Q: What does harmonic transition-state theory on r²SCAN+rVV10//rev-vdW-DF2 give for the elementary step Ir(CH₂CHCH₂)* → Ir(CH₂CHCH)* + H* on the Si-precovered (15.3 per nm²) Si-terminated IrSi(011) surface, axes b < a < c (1.57 nm² of surface per periodic cell) (remark: the same calculation in rev-vdW-DF2 missed its lab check on clean surfaces' barriers; the surface itself rearranges; the layer is metastable)?
A: The log10 of the reverse rate constant in s⁻¹ at 300 °C, per site at unit coverages is -6.4.

Q: What does ωB97M-V/C-PCM//B3LYP-D4 give for the aqueous cleavage of the Si-N bond of Si(NHSiH3)F2-NHSiH3 (a cluster model of silicon nitride) by two HF (3 further explicit waters, etchant at 1 mol/L, its parts already together, associative path) (remark: this method missed its lab check; in ωB97M-V/SMD it lies below a neighboring minimum, so is no barrier from that side)?
A: The G(TS2) − G(separated reactants) for H transfer at 25 °C is 23.7 kJ mol⁻¹, the ΔG‡ for H transfer via TS3 measured from the separated reactants at 25 °C is 13.6 kJ mol⁻¹ and the ΔG(TS4) vs. separated reactants (Si-O formation, 25 °C) is 24.1 kJ mol⁻¹.

Task: estimate the r2SCAN result for Al on Hf's site next to Y on Zr's site in HfZrO4 [Pc] (polar orthorhombic phase, Hf and Zr in alternate (001) planes, charge -2, atom: Al with 6 O at 1.86 to 2.11 Å, part of the defect).
Answer: net Bader charge on Al in the ground state 2.52 e

Q: What does rev-vdW-DF2 give for CH₃CH(CH₃)NCHCH* dissociation to CH₃CH(CH₂)NCHCH* and H* on NiSi(010) with mixed Ni/Si termination (indexed with b < a < c) (remark: this method missed its lab check)?
A: The activation barrier relative to the adsorbed reactant is 1.00 eV.

Task: estimate the RPBE//rev-vdW-DF2 result for the reaction CH3CH2OH* → CH3CH2O* + H* on Rh(111) precovered with 1.9 acac per nm² (1.57 nm² cell, acac: acetylacetonate) (remark: the barrier may be too high, as the path starts above the reactants' lowest state).
Answer: reverse activation barrier from the separately adsorbed products 0.81 eV

Task: estimate the r²SCAN+rVV10 result for the ligand transfer F* + SnCl4 → Cl* + SnFCl3, which hands Cl to a top Al atom (originally bonded to 3 O and 3 F) on fluorinated (0001)-oriented alpha-phase Al₂O₃, fluorine areal density 15.3×10¹⁴ cm⁻² (simulation cell with a 1.37 nm² cross-section parallel to the surface) (remark: a surface atom is also pulled from its site; the product has a lower form).
Answer: length of the newly formed Cl-Al bond in the product 2.05 angstrom

Q: What does HSE06 on r²SCAN geometries give for an O atom (bonded to 3 Ga; 3.21 Å from the defect) at an O vacancy (charge 0; the missing O was bonded to 3 Ga; nearest metals Ga at 1.4 Å, Ga at 1.8 Å, Ga at 2.2 Å, Ga at 3.4 Å and Ga at 3.4 Å) in amorphous InGaO_x (In/Ga = 1/5) (remark: such values missed their lab check; a learned potential made the glass)?
A: The C_Q(¹⁷O) is 5.45 MHz.

Q: What does DD-PBE0 on HSE06 geometries give for Zr on In's site next to interstitial F in bixbyite In2O3 [Ia-3] (charge +1, spin 1/2, on the In site with 6 O at a mean 2.19 Å, about C1 symmetry, nucleus: F with 1 Zr at 2.09 Å, 1 In at 2.17 Å and 1 O at 2.23 Å, part of the defect, 2.23 Å from the atom with the most spin) (remark: a lower, rearranged state exists)?
A: The isotropic ¹⁹F hyperfine coupling constant is 143 MHz, the ¹⁹F axial hyperfine parameter (A∥ − a_iso)/2 is 144 MHz and the spin density integrated over the atom's Voronoi cell is 0.069 electrons.

Task: estimate the binary-encounter-Bethe (BEB) theory on G0W0 levels//ωB97X-D3(BJ) result for gaseous Zn(NH2)2 (name: diamidozinc) (remark: not checked against measurements).
Answer: electron energy at the peak of the ionisation cross section 88 eV

Task: estimate the all-electron r²SCAN ΔSCF on r²SCAN+rVV10 geometries result for a C atom (bonded to 2 H, N and C; one of 2 alike) of gaseous ethylenediamine (isolated molecule).
Answer: ΔBE(C 1s) vs. gas-phase CH₄ (reference C bonded to 4 H) 0.44 eV

Q: What does HISS give for substitutional C on the N site in boron nitride (BN) [F4̄3m] (total magnetization (μB): 1 for q = 0, 0 for q = -1) (remark: such barriers missed their lab check, and real ones can be far lower)?
A: The nonradiative hole capture barrier in the Marcus approximation, charge state -1 before capture is 0.03 eV.

Q: What does HSE06 ΔSCF give for an O atom (bonded to 3 Al at 1.77 to 1.85 Å; 3.2 Å from the defect's centre; 3.5 Å into the amorphous Al2O3 from the interface) at an O vacancy (charge +2; 1.2 Å into the amorphous Al2O3 from the interface) in a stack of amorphous InGa₃Zn₂O₈ with an amorphous Al₂O₃ overlayer (remark: atoms' shifts narrowly missed their lab check; one small model of the interface; includes a wider rearrangement of the stack; atoms move off their sites)?
A: The O 1s chemical shift relative to the same atom in the absence of the defect is 1.14 eV.

Q: What does r²SCAN-D4//ωB97X-D3(BJ) give for the reactant complex of the gas-phase oxidative addition Ru(cod)(CO)2 + SiH2Cl2 → RuH(SiHCl2)(cod)(CO)2 (singlet; cod: 1,5-cyclooctadiene) (remark: not checked against measurements)?
A: The enthalpy minus the summed enthalpies of the isolated reactants, all at 298 K is -25.4 kJ mol⁻¹.

Task: estimate the r²SCAN+rVV10 result for layered hexagonal (held flat) AlN with Li on 4.17% of the cation sites and P on 4.17% of the cation sites (stress-free, one quasi-random Al44Li2P2N48 cell).
Answer: mean Bader net atomic charge on aluminum 2.53 e, mean Bader net atomic charge on lithium 0.87 e, mean Bader net atomic charge on phosphorus 3.33 e and mean Bader net atomic charge on nitrogen -2.49 e

Task: estimate the HSE06 on r²SCAN+rVV10 geometries result for polar orthorhombic (Pca21) HfO2 with C on 3.12% of the anion sites and compensating vacancies on 3.12% of the O sites (stress-free, Hf32C2O60 cell, uniform polarization reversal through the tetragonal structure) (remark: not checked against measurements; the tetragonal structure is distorted; the reversed state isn't stable).
Answer: barrier to the t-phase 64.9 meV per formula unit

Task: estimate the TASK result for O-deficient site (V_O) with added F close to the a-HfO₂/a-SiO₂ interface (d_int = 5.5 Å (in a-SiO₂, from interface #1)) (remark: one site in one model; a metastable level in HSE06; the same calculation in HSE06 missed its lab check).
Answer: +1/0 CTL referenced to the VBM of amorphous HfO₂ 4.20 eV and 0/-1 CTL referenced to the VBM of amorphous HfO₂ 3.16 eV

Task: estimate the r²SCAN ΔSCF on r²SCAN+rVV10 geometries result for a Si atom (in H2ISi; bonded to 2 H and I, and to O of the surface) of reacted SiH2I2 (split into H2ISi (on Cu and O) and I (on Cu)) on pristine Cu₂O(111) (adsorbate coverage of 0.81 per nm²) (remark: not checked against measurements; another termination may be more stable; the surface is metastable, as it has a lower form; includes a rearrangement of the slab; other products may be lower; less sure, as electrons probably drifted into a level that the hole pulls down).
Answer: Si 2p3/2 CLS (reference: Si bonded to 2 H and 2 I in SiH₂I₂ gas) -1.02 eV and final-state (relaxation) contribution to the Si 2p3/2 binding-energy shift vs Si bound to 2 H and 2 I in gaseous SiH₂I₂ -1.54 eV

Q: What does PBEsol on r²SCAN geometries give for a recoiling W atom in WS2 (2H polytype, bonded to 6 S, 150-atom cell at 0 K, at r2SCAN+rVV10's lattice, kicked along [-1 0.5 0.5 0.29], 24° from pointing at a bonded neighbour, on a line that passes 1.0 Å from the S atom 2.2 Å ahead, one trajectory after a recoil of 20.6 eV) (remark: not checked against measurements)?
A: The trajectory's peak potential energy above that of the defect-free crystal is 16.18 eV.

Q: What does transition-state theory on RPBE//r²SCAN+rVV10 give for the reaction Mg(C5H5)2(g) → MgC5H5* + C5H5* (dissociative adsorption; MgC5H5 goes to the N atom and C5H5 to the Ga atom) at two top atoms that face each other across a trough (bare Ga and bare N) on adsorbate-free GaN(101̄0) (cell cross-section 1.32 nm² parallel to the surface) (remark: r2SCAN+rVV10 missed its lab check on barriers; a higher saddle may lie on the way; a lower path may exist; crowded by its periodic images; the saddle covers only a later part of the step)?
A: The log10 of the rate constant in s⁻¹ from the start of the path at 700 °C is 10.8, the log10 of the rate constant in s⁻¹ from the start of the path at 900 °C is 11.2 and the log10 of the rate constant in s⁻¹ from the start of the path at 1100 °C is 11.5.

Q: What does transition-state theory on r²SCAN+rVV10 give for the reaction GeH3Cl(g) → GeH3* + Cl* (dissociative adsorption) at neighbouring atoms of two dimers in one row (bare Si and bare Si) on otherwise H-covered Si(001)-2×1 (2.36 nm² cell) (remark: this method missed its lab check on barriers)?
A: The common logarithm of the rate constant in s⁻¹ for the adsorbed reactant to cross the barrier at 800 °C is 11.8 and the common logarithm of the rate constant in s⁻¹ for the adsorbed reactant to cross the barrier at 1000 °C is 11.9.

Q: What does LAK ΔSCF on r²SCAN geometries give for an In atom (with a share of the trapped electrons; neighbours O at 2.16, 2.17 and 2.21 Å; nearest metal Zn at 2.77 Å; 1.7 Å from the defect) at an O vacancy (charge 0; the missing O was bonded to 2 In and 2 Zn; nearest metals In at 1.7 Å, Zn at 1.9 Å, Zn at 2.1 Å, In at 2.9 Å and Zn at 3.2 Å) in amorphous InZnO_x (In/Zn = 1/5) (remark: not checked against measurements; a learned potential made the glass; it may ionize in a larger cell)?
A: The In 3d chemical shift in binding energy, referenced to the average of all In sites in the defect-free film is -0.35 eV.

Task: estimate the PBEsol result for the CsCl-type IrAl(110) / 4 atomic planes of bcc Ta(110) / CsCl-type IrAl(110) junction (stack listed bottom to top, 4:6:4 surface unit cells, maximum strain 3.1%, twist between close-packed rows of successive crystals 16° then 16°) (remark: the same calculation in r2SCAN missed its lab check; an idealized interface).
Answer: work of adhesion (between the lower IrAl and the Ta) 4.38 J/m²

Task: estimate the r²SCAN+rVV10 result for the band of the skeletal bend at CH bonded to two C and Pt (mixed with the skeletal bend at C bonded to three C; the lower in wavenumber of 2 such; 2 modes per cell) at the reacting site after the step Pt(MeCp)Me3 → Pt(MeCp)Me2* + Me* on pristine Ir(111) (cell covering 1.0 square nanometres) (remark: such values missed their lab check in r2SCAN+rVV10; other bonds also changed, which the equation doesn't show; the product may have lower forms).
Answer: harmonic wave number of the lowest-energy mode in the band 310 1/cm and harmonic frequency ω of the band's highest-frequency mode 323 1/cm

Q: What does LDA on r²SCAN+rVV10 geometries give for an unsupported (101) nanosheet comprising 6 cationic layers of t-ZrO₂ (P42/nmc) (indexed with a = 3.6 Å, b = 3.6 Å, c = 5.2 Å, no adsorbates, Lu-doped in the first cation layer, 2 Lu on Zr sites and 1 O vacancy per 45 Å² cell) (remark: not checked against measurements)?
A: The Lu dopant solution energy vs. bixbyite Lu₂O₃ taken in and monoclinic ZrO₂ expelled is -0.350 eV per Lu and the change in the vacuum level difference across the slab relative to the undoped slab (surface closer to the dopants minus surface farther away) is -0.32 eV.

Q: What does r²SCAN+rVV10 give for the ligand transfer O* + Hacnac → O-H* + acnac* (acnac = 4-iminopent-2-en-2-olate), which hands acnac to a top Ga atom (originally bonded to 3 O) on adsorbate-free β-Ga₂O₃(010) (simulation cell with a 1.37 nm² cross-section parallel to the surface) (remark: the surface is metastable, as it has a lower form)?
A: The length of the newly formed O-Ga bond in the product is 1.84 angstrom and the length of the newly formed H-O bond in the product is 0.98 angstrom.

Task: estimate the HSE06 ΔSCF on r²SCAN+rVV10 geometries result for an O atom (in C5H5F3O2; bonded to C, and to Si of the surface; accepting an H bond from O) of reacted trifluoroacetylacetone (enol) (turned into C6H8F3O2 (with CH3 from the slab, on Si)) on (101) face of alpha-cristobalite SiO₂ with 2.4 O-bound trimethylsilyl groups and 2.4 OH groups per square nanometre (adsorbate coverage of 0.61 per nm²) (remark: its lab check passed, but had no case like this; one of several forms of this termination; other products may be lower).
Answer: binding energy Eb of the oxygen 1s level with respect to the vacuum level of the surface without adsorbates (calibrated to one measured line) 537.01 eV and O 1s chemical shift referenced to the substrate's own O 1s line -0.22 eV

Task: estimate the LAK on r²SCAN geometries result for a Zn atom (bonded to 4 O; to 5 O without the defect; 2.32 Å from the defect) at an O vacancy (charge 0; the missing O was bonded to 3 In and 1 Zn; nearest metals In at 1.9 Å, Zn at 2.3 Å, In at 2.4 Å, In at 2.5 Å and Zn at 2.8 Å) in amorphous In-Ga-Zn-O (In:Ga:Zn = 2:1:3) (remark: such values missed their lab check; a learned potential made the glass; it may ionize in a larger cell).
Answer: ⁶⁷Zn quadrupole coupling C_Q (eQV_zz/h) -20.8 MHz

Task: estimate the harmonic transition-state theory on rev-vdW-DF2 result for H abstraction from adsorbed Ru(acac)2(CO)₂, giving Ru(CH₃C(O)CHC(CH₂)O)(acac)(CO)₂* and H*, on ruthenium(101̄5) bearing a CH₃ precoverage of 4.1 nm⁻² (1.69 nm² cell, acac: acetylacetonate) (remark: this method missed its lab check on clean surfaces' barriers; may be too fast, as any rise to the separated fragments isn't counted).
Answer: base-10 logarithm of the forward reaction rate constant in s⁻¹ at 200 °C 5.4, base-10 logarithm of the forward reaction rate constant in s⁻¹ at 300 °C 6.6 and base-10 logarithm of the forward reaction rate constant in s⁻¹ at 400 °C 7.4

Q: What does r²SCAN+rVV10 give for gallium-doped ZrO₂ in the polar Pca2_1 phase, Ga on 12.5% of cation sites with compensating V_O on 3.12% of O sites (epitaxially strained to the (001) plane of the polar phase at +2% biaxial strain, in its own lowest-energy orientation, single Zr₂₈Ga₄O₆₂ SQS) (remark: not checked against measurements; the best-oriented polar phase is strongly distorted)?
A: The relative phase energy with the monoclinic film taken as zero is 15.9 meV per formula unit.

Q: What does RPBE//rev-vdW-DF2 give for the reaction Cu(hfac)* → Cu* + hfac* on Al/Cu-terminated η2-CuAl(001) (axes b < c < a) (hfac: hexafluoroacetylacetonate)?
A: The activation barrier relative to the adsorbed reactant is 0.69 eV.

Task: estimate the ωB97X-D3(BJ) result for Ir(CH₂CHCH₂)(CO)₂ + SiH₄ → IrH(CH₂CHCH₂)(SiH₃)(CO)₂ (gas phase, oxidative addition).
Answer: Hirshfeld partial charge on the Ir atom of the first reactant 0.00 e, r(Si-H) for the reacting bond of reactant 2 1.48 angstrom, Si–H Mayer bond order in the second reactant (reacting bond) 0.96 and silicon partial charge in reactant 2 (Hirshfeld scheme) 0.29 e

Task: estimate the r²SCAN molecular dynamics result for the recoil ejection of Zn from the surface of adsorbate-free ZnO(101̄0) (wurtzite) (PKA: Zn with 3 Zn–O bonds to the surface, depth from topmost atom: 0.34 Å, E_PKA = 9.847 eV, direction: outward normal, cell: 1.34 nm², temperature: 0 K, one trajectory).
Answer: instantaneous Ek of Zn in the surface-normal direction at 110.18 fs 0.76 eV and instantaneous Ek of Zn in the surface-normal direction at 146.18 fs 0.49 eV